Crystal & Case & Functional & N-H distance at the transition state (a bond that the reaction forms) [Å] & C-H distance at the transition state (a bond that the reaction breaks) [Å] \\
\hline
β-Si3N4(0001) functionalized with 6.0 NH2 and 6.0 NH per square nanometer & reaction N-SiH(NMe2)2* + NH2 → N-SiH(NMe2)(NMeCH2)* + NH3 (hydrogen abstraction by a radical; following N-H* + SiH(NMe2)3 → N-SiH(NMe2)2* + HNMe2; the grafted Si is bonded to one NH of the surface), 1.50 nm² supercell & r2SCAN+rVV10 & 1.60 & 1.18 \\